First-principles data

With r²SCAN+rVV10 with HSE06 band edges, we obtain for hexagonal LaBr3(10-11) covered by PbFCl-type LaSF(101), fit 2 a VBO (LaSF relative to LaBr3) of 0.663 eV and a CBO (LaSF relative to LaBr3) of -1.39 eV. With r²SCAN+rVV10 with HSE06 band edges, we obtain for a MgBr2/phosphorene van der Waals heterostructure a CBO (MgBr2 relative to phosphorene) of 1.67 eV. Calculations on anti-K2NiF4-type Ca4P2O(001) covered by 3C-Ag(100) with r²SCAN+rVV10 with HSE06 band edges (remark: this method failed a lab check: a barrier's change between two metals on one substrate) yield an n-type Schottky barrier height of 0.475 eV and a p-type Schottky barrier height of 1.56 eV. With r²SCAN+rVV10, we obtain for InAl2P3 in Imm2 a magnetic moment of 0.00 μB/atom. With r²SCAN+rVV10, we obtain for InSe monolayer contacted by TiN(110) (remark: the sheet didn't stay whole) a work per unit area to rigidly separate the interface of 2.22 J/m^2, an interlayer spacing at the contact of 2.42 angstrom, a WF of the contact of 3.07 eV and a vacuum level (VL) shift due to the added sheet of 1.72 eV. Calculations on tetragonal CuInSe2(101) covered by orthorhombic LiC(011), fit 2 with r²SCAN+rVV10 with HSE06 band edges yield a VBO (LiC relative to CuInSe2) of -1.77 eV and a CBO (LiC relative to CuInSe2) of 2.13 eV. Calculations on rhombohedral RbLaSe2(10-14) covered by rutile-type RuO2(100) with r²SCAN+rVV10 with HSE06 band edges (remark: this method failed a lab check: a barrier's change between two metals on one substrate) yield an n-type Schottky barrier height of 2.21 eV and a p-type Schottky barrier height of 0.664 eV. Calculations on trigonal Mg3Sb2(10-11) covered by tetragonal Ca4As2O(101) with r²SCAN+rVV10 with HSE06 band edges yield a VBO (Ca4As2O relative to Mg3Sb2) of -0.900 eV and a CBO (Ca4As2O relative to Mg3Sb2) of 0.441 eV.